First-principles data

Formula, Symmetry, Method, Remark, net spin moment [μB/atom]
yttrium sulfide (Y2S3), Pnma, HSE06 hybrid DFT, -, 0.0
ZrNb2N4, P4/mmm, r2SCAN meta-GGA, -, 0.0
NaV2O5, Pmmn, r2SCAN meta-GGA, -, 0.0
Eu(N3)F, Cmcm, r2SCAN meta-GGA, -, 1.4
TlSrF3, P4/nmm, HSE06 hybrid DFT, -, 0.0
K2SnTe5, I4/mcm, r2SCAN+rVV10, -, 0.0
ArAl2F6, Fd-3m, DFT (PBE), -, 0.0
Cu2ZnSiPo4, I-4, HSEsol, -, 0.0
MgIn, R-3m, r2SCAN meta-GGA, -, 0.0
beryllium telluride (BeTe), P-3m1, r2SCAN meta-GGA, -, 0.0
W2NiP3, C2/m, r2SCAN meta-GGA, -, 0.0
MgZr2Tl, P4/mmm, r2SCAN meta-GGA, -, 0.0
MoIrPtAl7, I4mm, r2SCAN meta-GGA, -, 0.1
Cu9Hg2S7, C2, r2SCAN meta-GGA, -, 0.0
tavorite lithium cobalt fluorosulfate, -, r2SCAN meta-GGA, the magnetic order is undecided, 0.4
TaXeF7, P1, r2SCAN+D4, -, 0.0